Simulation summary

At the PBEsol on r2SCAN geometries level, substitutional Au on the Ni site in amorphous Ni55W45 (averaged over sites) (remark: the same calculation in r2SCAN missed its lab check; a learned potential made the glass; some hops end in hardly any well; only 1 site gave a value; sites were chosen for an easy hop of the host's atom) shows an excess activation energy of vacancy-mediated hopping over Ni's own (hop barrier difference less vacancy binding) of 0.11 eV.
At the DFT-r2SCAN level, Hf on Ni's site in amorphous Ni50Zr50 (mean over sites) (remark: this method missed its lab check; a learned potential made the glass; some hops differ from the host atom's; only 1 site gave a value; sites were chosen for an easy hop of the host's atom) shows an excess activation energy of vacancy-mediated hopping over Ni's own (hop barrier difference less vacancy binding) of -0.69 eV.
At the PBEsol on r2SCAN geometries level, substitutional Li on the Ni site in amorphous Ni50Ta50 (averaged over sites) (remark: the same calculation in r2SCAN missed its lab check; a learned potential made the glass; some hops end in hardly any well; only 2 sites gave a value; sites were chosen for an easy hop of the host's atom) shows an excess activation energy of vacancy-mediated hopping over Ni's own (hop barrier difference less vacancy binding) of -0.12 eV.